HSE06 predicts that In3Pd2Pt [#164] has a bulk modulus B_0 of 137 GPa. r2SCAN gives Cu2GaSc [#123] a DOS near E_F (about ±0.2 eV) of 0.385 states/eV per atom, a mean Fermi velocity ⟨v_F⟩ of 5.824 10⁵ m/s, a Drude plasma energy ħω_p averaged over directions of 5.253 eV, a ħω_p,ab of 5.584 eV, a bare c-axis plasma frequency ω_p,c of 4.519 eV and a bulk resistivity × MFP, directional mean of 12.84 10⁻¹⁶ Ω m². LDA gives HfFe5 [F-43m] (+2.4% uniaxial strain along [110]) a total magnetic moment per atom of 1.72 μB per atom. HSE06 gives AsCdNU [#166] (remark: doubtful: it includes the strain energy of another functional's geometry) an E_f of -0.93 eV/atom. PET-OMat-S (machine-learned potential) gives AgIr10Ni [#139] a Hill shear modulus of 151.4 GPa, an E_VRH of 384.1 GPa, a max. Γ phonon freq. (computed cell) of 209.5 cm-1, a mixing energy relative to Ir5Ni and Ir5Ag in the P4/mmm structure of 35.30 meV/atom, a Voigt-Reuss-Hill Poisson ratio ν_VRH of 0.268 and an aggregate compressional wave velocity V_P of 4.896 km/s. r2SCAN+rVV10 gives CGe5 [#164] a mean atomic volume of 19.0 Å3/atom. r2SCAN+D3(BJ) gives HfS5SeTi2 [#156] (on the lattice of HfZr2S5Se) a calculated minimum direct band gap of 0.262 eV. GFN1-xTB (tight binding) gives ordered Sn0.5Ge0.2Si0.3 [#44] a mean atomic volume of 27.6 Å3/atom. PET-OMat-S (machine-learned potential) predicts that CoIrSc8 [#2] has a mean atomic volume of 21.3 Å3/atom. r2SCAN gives AlHfNi6 [#187] a lowest Γ-point phonon frequency excluding acoustic modes (imaginary reported as negative) of 98.35 cm-1. PBEsol predicts that Ag4BaSb4Sr3 [#12] has a lowest Γ-point phonon frequency excluding acoustic modes (imaginary reported as negative) of 35.77 cm-1. HSE06 gives Ge3N4O2Si [#1] a calculated bandgap energy of 4.95 eV. r2SCAN predicts that RhPtZnGa [Pmmm] has a bulk resistivity at room temperature of 8.5 uOhm cm. PBEsol gives Ba2LiNi [#160] (remark: without LO-TO splitting) a top zone-centre optical mode of 340 cm-1. r2SCAN gives La2S2Te [#71] a mean atomic volume of 36.2 Å3/atom. PET-OMat-S (machine-learned potential) gives AlHNNa [#186] a Hill shear modulus of 53.75 GPa, an E_VRH of 131.4 GPa, a C11 of 183.4 GPa, a C12 of 34.78 GPa, a C13 of 45.81 GPa and a C33 of 107.3 GPa. PBEsol gives N2RuTiW2 [#44] a lowest Γ-point phonon frequency excluding acoustic modes (imaginary reported as negative) of 102.5 cm-1, an electron-phonon mass enhancement parameter λ of 0.522 and an electronic mean free path at room temperature of 3.253 nm. PET-OMAD-S (machine-learned potential) gives ordered Ba0.5Sr0.5Te [#123] (at 3 GPa) a κ_l,avg (300 K) of 8.676 W/m·K, a lattice contribution to the thermal conductivity normal to the c axis at room temperature of 9.181 W/m·K, a phonon thermal conductivity along the c-axis at room temperature of 7.668 W/m·K and a directionally averaged lattice thermal conductivity at room temperature without isotope scattering of 8.829 W/m·K. r2SCAN-L predicts that PtPd2 [Cmcm] (-1.5% uniaxial strain along [001]) has a DOS near E_F (about ±0.2 eV) of 1.991 states/eV per atom, a strain energy of 0.509 meV/atom and an axial stress under uniaxial loading (tensile positive) of -1.031 GPa. r2SCAN gives CdMgTe4Zn2 [#160] a mass per unit volume of 5.131 g/cm^3, a mean nearest-neighbour distance of 2.706 Å, a cell length a of 4.451 Å, a cell length c of 44.02 Å and a Te-site bond length averaged over the 4 nearest neighbours of 2.736 Å. PET-OMat-S (machine-learned potential) predicts that Br3ClI4Sr4 [#1] (remark: doubtful: it includes the strain energy of another functional's geometry) has an E_f of -2.09 eV/atom. PBEsol+SOC gives Sn2TiS3Se3 [R3] a DOS near E_F (about ±0.2 eV) of 0.213 states/eV per atom. PET-OMat-S (machine-learned potential) gives CaF6Pd [#225] (+2% biaxial strain in the (111) plane) a strain energy of 1.976 meV/atom and an average in-plane normal stress (+ tensile, − compressive) of 0.865 GPa. WC predicts that CdMg2Se2Te [#36] has a calculated bandgap energy of 1.86 eV.